Relaxed structures from a DFT study of interstitial Si at the Si core of the Lomer edge dislocation in SiC (F-43m)

They can include metastable forms and reference structures, such as a clean host or a free molecule. Learned potentials proposed many of the starting structures, and made any amorphous part.

The defect in the dipole's cell (C280Si281, charge +1, net moment 1 μB), relaxed in r2SCAN:
561
Lattice="15.3561 -15.482 -1.5404 15.3562 15.482 1.5401 0 0 12.3218" pbc="T T T"
Si 15.265 -13.832 0.001
C 13.888 -12.653 0
C 16.907 -12.732 0
Si 15.738 -9.396 0
Si 18.819 -9.444 -0.001
Si 12.731 -9.316 0
Si 9.727 -9.203 0
C 14.271 -8.262 0
C 17.31 -8.308 0
C 20.425 -8.347 -0.008
C 8.188 -8.189 0
C 11.267 -8.202 0
Si 6.647 -5.159 0
Si 9.724 -5.156 0
Si 12.734 -5.068 0
Si 15.739 -4.996 -0.002
Si 18.825 -4.951 -0.001
Si 21.967 -4.879 -0.001
Si 25.118 -4.877 -0.001
C 8.185 -4.169 0
C 5.17 -4.061 -0.001
C 11.194 -4.05 0
C 14.174 -3.915 -0.004
C 17.223 -3.866 -0.001
C 20.343 -3.795 0
C 26.739 -3.794 -0.001
C 23.542 -3.695 0
Si 7 -1.041 -0.002
Si 9.332 -1.011 0.004
Si 4.076 -0.746 -0.025
Si 12.239 -0.696 -0.008
Si 1.073 -0.606 -0.001
Si 15.278 -0.593 -0.001
Si 18.371 -0.521 0
Si 28.705 -0.524 0
Si 21.556 -0.365 0
Si 25.525 -0.366 0
C 15.019 -14.919 1.541
Si 14.055 -11.565 1.541
Si 17.091 -11.639 1.541
C 18.746 -10.566 1.538
C 15.649 -10.487 1.541
C 12.668 -10.37 1.541
Si 8.187 -7.178 1.541
Si 11.27 -7.182 1.54
Si 14.284 -7.193 1.54
Si 17.324 -7.196 1.54
Si 20.433 -7.201 1.539
Si 23.547 -7.198 1.54
C 6.641 -6.169 1.541
C 9.733 -6.168 1.541
C 12.775 -6.113 1.54
C 15.79 -6.086 1.54
C 18.868 -6.079 1.54
C 21.989 -6.039 1.54
Si 8.181 -3.167 1.539
Si 5.23 -3.024 1.539
Si 11.123 -3.007 1.538
Si 14.063 -2.837 1.535
Si 17.111 -2.766 1.54
Si 20.264 -2.67 1.54
Si 26.816 -2.67 1.54
Si 23.54 -2.538 1.54
C 6.756 -2.047 1.539
C 9.593 -2.029 1.537
C 3.866 -1.808 1.53
C 12.475 -1.78 1.528
C 15.485 -1.681 1.539
C 18.573 -1.618 1.54
C 28.503 -1.621 1.54
C 21.777 -1.483 1.54
C 25.303 -1.484 1.54
Si 5.846 1.222 1.541
Si 10.411 1.414 1.532
Si 2.932 1.56 1.542
C 7.63 1.61 1.508
Si 13.421 1.589 1.541
Si 16.458 1.657 1.54
Si 19.456 1.756 1.54
Si 27.627 1.755 1.54
Si 22.257 2.087 1.54
Si 24.828 2.086 1.54
C 8.654 2.436 1.476
C 4.649 2.621 1.541
C 11.746 2.669 1.538
C 14.824 2.758 1.54
C 17.842 2.83 1.54
C 20.709 3.052 1.54
C 26.376 3.052 1.54
C 23.543 3.325 1.54
Si 6.612 5.98 1.526
Si 9.8 6.008 1.523
Si 12.929 6.051 1.538
Si 15.999 6.088 1.54
Si 19.002 6.166 1.54
Si 22.006 6.279 1.54
C 8.197 7.12 1.535
C 11.328 7.157 1.532
C 14.431 7.182 1.539
C 17.463 7.221 1.54
C 20.466 7.28 1.54
Si 18.988 10.405 1.539
Si 12.904 10.533 1.539
Si 15.984 10.481 1.537
C 14.502 11.613 1.539
C 17.544 11.555 1.534
Si 8.259 3.825 3.018
C 6.581 4.81 3.041
Si 15.273 -13.831 3.08
C 13.892 -12.653 3.081
C 16.918 -12.731 3.08
Si 15.737 -9.396 3.081
Si 18.818 -9.446 3.081
Si 12.731 -9.316 3.081
Si 9.727 -9.203 3.081
C 20.427 -8.356 3.078
C 14.271 -8.261 3.081
C 17.31 -8.308 3.08
C 8.188 -8.188 3.081
C 11.267 -8.201 3.081
Si 6.647 -5.156 3.081
Si 9.724 -5.154 3.08
Si 12.734 -5.066 3.08
Si 15.739 -4.995 3.08
Si 18.825 -4.952 3.081
Si 21.967 -4.88 3.081
Si 25.117 -4.879 3.082
C 8.185 -4.165 3.08
C 5.171 -4.058 3.082
C 11.194 -4.047 3.079
C 14.175 -3.913 3.08
C 17.224 -3.867 3.08
C 20.344 -3.796 3.081
C 26.738 -3.795 3.081
C 23.541 -3.696 3.081
Si 6.991 -1.035 3.078
Si 9.346 -1.009 3.071
Si 4.046 -0.767 3.089
Si 12.272 -0.718 3.068
Si 1.062 -0.608 3.082
Si 15.29 -0.596 3.081
Si 18.376 -0.522 3.081
Si 28.7 -0.524 3.081
Si 21.557 -0.366 3.081
Si 25.524 -0.366 3.08
C 5.665 0.228 3.095
C 10.612 0.317 3.05
C 2.709 0.476 3.083
C 13.635 0.498 3.079
C 16.698 0.568 3.08
C 19.777 0.669 3.08
C 27.302 0.669 3.08
C 22.726 1.069 3.08
C 24.357 1.069 3.08
Si 4.859 3.73 3.077
Si 11.547 3.762 3.082
Si 14.649 3.85 3.081
Si 17.678 3.918 3.08
Si 20.617 4.103 3.08
Si 26.471 4.102 3.08
Si 23.544 4.289 3.08
C 9.858 4.859 3.058
C 13.009 4.936 3.082
C 16.09 4.999 3.081
C 19.065 5.113 3.081
C 22.017 5.274 3.081
C 25.071 5.274 3.081
Si 11.307 8.293 3.081
Si 14.409 8.29 3.081
Si 17.446 8.287 3.081
Si 20.461 8.299 3.081
C 9.744 9.447 3.081
C 12.866 9.409 3.081
C 15.939 9.395 3.08
C 18.952 9.365 3.081
Si 17.645 12.626 3.075
Si 14.607 12.711 3.08
C 16.227 13.79 3.079
C 15.039 -14.915 4.621
Si 14.059 -11.565 4.621
Si 17.1 -11.637 4.621
C 18.745 -10.564 4.621
C 15.652 -10.489 4.622
C 12.67 -10.371 4.621
Si 8.188 -7.177 4.621
Si 11.27 -7.181 4.621
Si 14.284 -7.193 4.621
Si 17.323 -7.196 4.621
Si 20.432 -7.203 4.624
Si 23.544 -7.202 4.626
C 6.641 -6.169 4.621
C 9.733 -6.167 4.62
C 12.775 -6.112 4.62
C 15.79 -6.086 4.621
C 18.868 -6.08 4.621
C 21.988 -6.039 4.621
Si 8.185 -3.163 4.619
Si 5.235 -3.022 4.624
Si 11.126 -3.005 4.618
Si 14.061 -2.834 4.622
Si 17.112 -2.767 4.621
Si 20.264 -2.67 4.621
Si 26.817 -2.67 4.621
Si 23.54 -2.538 4.621
C 6.761 -2.044 4.623
C 9.598 -2.025 4.613
C 3.874 -1.805 4.639
C 12.473 -1.773 4.623
C 15.486 -1.681 4.622
C 18.573 -1.618 4.621
C 28.506 -1.62 4.621
C 21.777 -1.483 4.621
C 25.304 -1.484 4.621
Si 5.963 1.297 4.608
Si 10.387 1.322 4.618
Si 2.961 1.572 4.62
Si 13.403 1.585 4.621
Si 16.452 1.656 4.62
Si 19.454 1.756 4.621
Si 27.63 1.755 4.62
Si 22.257 2.087 4.621
Si 24.828 2.086 4.62
Si 8.185 2.203 4.587
C 4.674 2.637 4.62
C 11.697 2.651 4.62
C 14.81 2.756 4.62
C 17.837 2.83 4.62
C 20.708 3.051 4.621
C 26.378 3.051 4.621
C 23.543 3.324 4.621
Si 6.617 5.961 4.63
Si 9.78 5.983 4.638
Si 12.923 6.047 4.625
Si 15.996 6.088 4.622
Si 19.001 6.166 4.621
Si 22.005 6.279 4.621
C 8.192 7.112 4.621
C 11.317 7.143 4.624
C 14.427 7.181 4.622
C 17.461 7.221 4.621
C 20.465 7.28 4.621
Si 18.988 10.407 4.622
Si 12.903 10.533 4.622
Si 15.984 10.482 4.622
C 14.5 11.613 4.622
C 17.544 11.557 4.623
Si 15.293 -13.828 6.161
C 13.904 -12.654 6.161
C 16.951 -12.731 6.161
Si 15.738 -9.396 6.162
Si 18.817 -9.443 6.163
Si 12.732 -9.316 6.161
Si 9.727 -9.204 6.161
C 14.271 -8.261 6.161
C 17.308 -8.307 6.162
C 20.421 -8.347 6.17
C 8.188 -8.189 6.16
C 11.267 -8.202 6.161
Si 6.65 -5.157 6.161
Si 9.725 -5.154 6.16
Si 12.735 -5.067 6.16
Si 15.738 -4.995 6.162
Si 18.825 -4.952 6.162
Si 21.966 -4.88 6.162
Si 25.117 -4.878 6.162
C 8.188 -4.165 6.159
C 5.173 -4.061 6.163
C 11.195 -4.048 6.159
C 14.174 -3.913 6.163
C 17.223 -3.867 6.162
C 20.343 -3.795 6.162
C 26.74 -3.794 6.161
C 23.541 -3.696 6.161
Si 7.018 -1.035 6.164
Si 9.349 -1.025 6.163
Si 4.115 -0.72 6.179
Si 12.249 -0.706 6.178
Si 1.088 -0.6 6.162
Si 15.279 -0.593 6.162
Si 18.371 -0.52 6.161
Si 28.711 -0.522 6.161
Si 21.556 -0.365 6.161
Si 25.527 -0.366 6.161
C 5.796 0.318 6.191
C 10.576 0.326 6.19
C 2.754 0.493 6.164
C 13.616 0.502 6.163
C 16.688 0.57 6.161
C 19.773 0.67 6.161
C 27.311 0.67 6.161
C 22.726 1.069 6.161
C 24.359 1.069 6.161
Si 4.877 3.752 6.165
Si 11.499 3.761 6.165
Si 14.63 3.849 6.161
Si 17.671 3.918 6.161
Si 20.614 4.102 6.161
Si 26.472 4.102 6.161
Si 23.544 4.289 6.161
C 6.566 4.815 6.184
C 9.811 4.821 6.181
C 12.988 4.925 6.161
C 16.08 4.995 6.161
C 19.061 5.112 6.161
C 22.016 5.273 6.161
C 25.071 5.274 6.161
Si 11.303 8.289 6.166
Si 14.407 8.289 6.163
Si 17.445 8.286 6.162
Si 20.461 8.299 6.161
C 9.742 9.445 6.162
C 12.864 9.408 6.163
C 15.938 9.394 6.163
C 18.952 9.364 6.162
Si 17.65 12.629 6.17
Si 14.61 12.712 6.163
C 16.232 13.792 6.164
Si 8.186 3.694 6.302
C 15.049 -14.914 7.701
Si 14.063 -11.565 7.701
Si 17.108 -11.637 7.701
C 18.752 -10.566 7.703
C 15.656 -10.49 7.701
C 12.672 -10.371 7.701
Si 8.189 -7.178 7.7
Si 11.27 -7.181 7.701
Si 14.284 -7.193 7.701
Si 17.324 -7.196 7.703
Si 20.431 -7.2 7.706
Si 23.544 -7.201 7.702
C 6.643 -6.17 7.7
C 9.734 -6.168 7.7
C 12.775 -6.112 7.701
C 15.79 -6.086 7.702
C 18.867 -6.078 7.705
C 21.988 -6.038 7.703
Si 8.187 -3.169 7.702
Si 5.243 -3.023 7.702
Si 11.127 -3.012 7.703
Si 14.058 -2.833 7.706
Si 17.108 -2.765 7.702
Si 20.262 -2.669 7.701
Si 26.821 -2.668 7.701
Si 23.541 -2.537 7.701
C 6.765 -2.048 7.702
C 9.602 -2.039 7.703
C 3.899 -1.787 7.711
C 12.468 -1.775 7.712
C 15.48 -1.678 7.702
C 18.57 -1.616 7.701
C 28.513 -1.618 7.701
C 21.775 -1.482 7.701
C 25.307 -1.482 7.701
Si 6.188 1.42 7.705
Si 10.184 1.427 7.705
Si 3.016 1.582 7.701
Si 13.355 1.59 7.7
Si 16.435 1.657 7.7
Si 19.448 1.757 7.701
Si 27.637 1.756 7.701
Si 22.256 2.086 7.701
Si 24.83 2.086 7.701
C 4.756 2.649 7.704
C 11.619 2.657 7.702
C 14.779 2.756 7.701
C 17.825 2.83 7.701
C 20.704 3.05 7.701
C 26.382 3.05 7.701
C 23.543 3.324 7.701
Si 6.604 5.966 7.718
Si 9.775 5.972 7.714
Si 12.915 6.044 7.702
Si 15.992 6.086 7.701
Si 18.999 6.165 7.701
Si 22.005 6.278 7.701
C 8.187 7.112 7.706
C 11.312 7.143 7.707
C 14.423 7.177 7.701
C 17.459 7.219 7.701
C 20.464 7.279 7.701
Si 18.99 10.406 7.702
Si 12.905 10.534 7.702
Si 15.986 10.482 7.704
C 14.504 11.615 7.703
C 17.547 11.556 7.708
C 8.191 2.416 7.762
Si 15.288 -13.829 9.242
C 13.902 -12.653 9.241
C 16.945 -12.731 9.242
Si 15.74 -9.397 9.241
Si 18.822 -9.447 9.243
Si 12.732 -9.316 9.241
Si 9.727 -9.204 9.241
C 20.432 -8.36 9.246
C 14.273 -8.262 9.241
C 17.312 -8.309 9.242
C 8.188 -8.189 9.241
C 11.268 -8.202 9.241
Si 6.65 -5.159 9.241
Si 9.725 -5.156 9.242
Si 12.734 -5.068 9.243
Si 15.738 -4.995 9.242
Si 18.823 -4.949 9.242
Si 21.967 -4.878 9.241
Si 25.118 -4.876 9.24
C 8.188 -4.169 9.243
C 5.173 -4.064 9.24
C 11.195 -4.051 9.244
C 14.174 -3.915 9.243
C 17.221 -3.865 9.242
C 20.342 -3.794 9.241
C 26.741 -3.793 9.24
C 23.542 -3.694 9.241
Si 7.029 -1.042 9.242
Si 9.335 -1.028 9.244
Si 4.142 -0.704 9.241
Si 12.216 -0.685 9.243
Si 1.098 -0.598 9.241
Si 15.267 -0.591 9.241
Si 18.366 -0.52 9.241
Si 28.715 -0.522 9.241
Si 21.554 -0.365 9.241
Si 25.528 -0.366 9.241
C 5.87 0.362 9.243
C 10.491 0.38 9.249
C 2.775 0.5 9.242
C 13.592 0.51 9.241
C 16.677 0.572 9.241
C 19.769 0.671 9.241
C 27.315 0.67 9.241
C 22.725 1.069 9.241
C 24.359 1.069 9.241
Si 4.893 3.757 9.243
Si 11.488 3.767 9.241
Si 14.624 3.85 9.24
Si 17.668 3.918 9.241
Si 20.613 4.102 9.241
Si 26.474 4.102 9.241
Si 23.544 4.289 9.241
C 9.795 4.794 9.244
C 12.984 4.925 9.24
C 16.076 4.994 9.241
C 19.059 5.111 9.241
C 22.016 5.273 9.241
C 25.072 5.273 9.241
Si 11.306 8.293 9.24
Si 14.407 8.288 9.24
Si 17.445 8.285 9.241
Si 20.462 8.298 9.241
C 9.743 9.447 9.242
C 12.866 9.411 9.241
C 15.938 9.392 9.241
C 18.953 9.362 9.241
Si 17.665 12.638 9.246
Si 14.618 12.715 9.242
C 16.246 13.798 9.242
Si 8.2 3.581 9.271
C 6.593 4.778 9.252
C 15.029 -14.918 10.781
Si 14.059 -11.565 10.782
Si 17.099 -11.639 10.783
C 18.754 -10.568 10.785
C 15.653 -10.489 10.781
C 12.67 -10.37 10.781
Si 8.188 -7.179 10.781
Si 11.27 -7.183 10.782
Si 14.284 -7.194 10.781
Si 17.325 -7.196 10.781
Si 20.431 -7.198 10.778
Si 23.547 -7.196 10.777
C 6.642 -6.171 10.781
C 9.733 -6.17 10.782
C 12.775 -6.114 10.782
C 15.791 -6.088 10.781
C 18.867 -6.077 10.78
C 21.989 -6.036 10.78
Si 8.185 -3.167 10.783
Si 5.237 -3.027 10.778
Si 11.122 -3.008 10.784
Si 14.055 -2.831 10.78
Si 17.107 -2.764 10.781
Si 20.262 -2.669 10.781
Si 26.819 -2.669 10.781
Si 23.541 -2.537 10.781
C 6.759 -2.051 10.779
C 9.598 -2.03 10.789
C 3.885 -1.799 10.764
C 12.46 -1.767 10.778
C 15.478 -1.678 10.78
C 18.569 -1.616 10.781
C 28.51 -1.619 10.781
C 21.775 -1.482 10.781
C 25.306 -1.483 10.781
Si 6.136 1.394 10.795
Si 10.181 1.445 10.787
Si 3.001 1.575 10.784
Si 13.358 1.592 10.781
Si 16.437 1.658 10.781
Si 19.448 1.757 10.782
Si 27.635 1.756 10.782
Si 22.256 2.086 10.781
Si 24.829 2.086 10.782
C 8.252 2.438 10.823
C 4.742 2.646 10.785
C 11.629 2.661 10.782
C 14.783 2.757 10.781
C 17.827 2.83 10.781
C 20.705 3.051 10.781
C 26.381 3.05 10.781
C 23.543 3.324 10.781
Si 6.622 5.948 10.778
Si 9.783 5.977 10.764
Si 12.922 6.048 10.776
Si 15.995 6.087 10.78
Si 19.001 6.165 10.781
Si 22.006 6.278 10.781
C 8.194 7.11 10.783
C 11.317 7.144 10.777
C 14.427 7.18 10.779
C 17.461 7.219 10.78
C 20.465 7.279 10.781
Si 18.991 10.404 10.78
Si 12.907 10.536 10.779
Si 15.987 10.481 10.779
C 14.506 11.616 10.78
C 17.548 11.555 10.779
Si 8.274 3.704 12.241
C 5.729 0.275 12.275
C 10.536 0.366 12.313
C 2.73 0.483 12.319
C 13.612 0.506 12.32
C 16.687 0.57 12.321
C 19.773 0.67 12.322
C 27.307 0.669 12.321
C 22.725 1.07 12.322
C 24.357 1.069 12.322
Si 4.877 3.735 12.326
Si 11.534 3.77 12.314
Si 14.642 3.851 12.321
Si 17.675 3.918 12.322
Si 20.616 4.102 12.322
Si 26.472 4.102 12.322
Si 23.544 4.289 12.322
C 6.61 4.766 12.338
C 9.839 4.83 12.313
C 13.006 4.936 12.319
C 16.087 4.997 12.321
C 19.064 5.112 12.321
C 22.017 5.274 12.321
C 25.072 5.274 12.321
Si 11.31 8.297 12.314
Si 14.41 8.289 12.319
Si 17.446 8.285 12.32
Si 20.462 8.298 12.321
C 9.745 9.449 12.319
C 12.868 9.412 12.318
C 15.939 9.393 12.319
C 18.953 9.363 12.321
Si 17.656 12.631 12.313
Si 14.614 12.713 12.32
C 16.24 13.795 12.319
